DFT results

Crystal	Space group	System	Functional	Result
antiperovskite CuCo3N	-	-	r2SCAN meta-GGA	incompressibility 214 GPa
hafnium indium antimonide (Hf10In3Sb3)	Fmm2, No. 42	-	r2SCAN+rVV10	modulus of rigidity 62 GPa; tensile modulus 159 GPa
calcium silver phosphide (CaAgP)	P-62m, No. 189	-	r2SCAN meta-GGA	formation enthalpy -0.88 eV per atom
TiGeTe6	C2/m, No. 12	Na_i	r2SCAN+rVV10, against HSE06's band edges	EC − ED 0.04 eV; EA − EV 0.52 eV; distance of the deepest charge transition level from the closer band edge 0.04 eV